Simulation summary

| Compound | Symmetry | Functional | Largest long-lived d-shell local moment in the paramagnetic state [Bohr magnetons] | max. instantaneous d moment [Bohr magnetons] | Effective mass enhancement |
|---|---|---|---|---|---|
| Nb4Ir5 | I4/mmm | PBEsol+DMFT | 0.086 | 1.710 | 1.070 |